Within PET-OMAD-S (machine-learned potential), Ba<sub>4</sub>Ge (I4/m, #87) is found to have an elastic constant C44 of 8.18 GPa and a Poisson's ratio (Hill average) of 0.232.